Formula, Space group, Case, Method, Remark, Result
SnCd4Se2Te3, R3m, -, AM05, -, DOS within ~0.2 eV of E_F 0.137 states/eV per atom
Al4Ag, R-3m, [11-20] axis strained uniaxially by +1%, PBEsol, doubtful, DOS within ~0.2 eV of E_F 0.320 states/eV per atom
PdSrAs, P63/mmc, -, r²SCAN+SOC, -, DOS within ~0.2 eV of E_F 0.638 states/eV per atom
AlPtAuMg, F-43m, -, HSE06, -, DOS within ~0.2 eV of E_F 0.237 states/eV per atom; average Fermi velocity 13.72 10⁵ m/s